Calculated properties

r2SCAN+D4 run on Lu2YC (P3m1) finished: computed band-gap energy = 0.00 eV
r²SCAN run on AlRu₄TiSi₂ (P4/mmm) finished: density ρ = 8.59 g/cm^3, energy above the lowest-energy combination of other phases = 2 meV atom⁻¹, cohesive energy (E_coh) = 6.21 eV atom⁻¹, density of states at the Fermi level = 0.26 per eV per atom
r²SCAN run on BiAgNb₆ (P4/nmm) finished: heat of formation = 0.03 eV atom⁻¹
HSE06 run on Al₂CuLiSe₂S₂ (C2) finished: computed smallest valence-to-conduction band separation at the same k-point = 3.33 eV, density ρ = 3.47 g/cm^3, energy above the lowest-energy combination of other phases = 14 meV atom⁻¹